First-principles data

Q: What does transition-state theory on r²SCAN+rVV10 give for the reaction O-H* + Al(OMe)3 → O-Al(OMe)2* + MeOH (first ligand exchange) on α-cristobalite SiO2(101) with a single-silanol density of 4.9 nm⁻² (slab area 1.63 nm² per cell) (remark: this method missed its lab check on barriers; the products lie above the transition state)?
A: The log_10 k(100 °C) for barrier crossing by the adsorbed reactant (k in s⁻¹) is 9.9, the log_10 k(200 °C) for barrier crossing by the adsorbed reactant (k in s⁻¹) is 10.2, the log_10 k(300 °C) for barrier crossing by the adsorbed reactant (k in s⁻¹) is 10.4 and the log_10 k(400 °C) for barrier crossing by the adsorbed reactant (k in s⁻¹) is 10.5.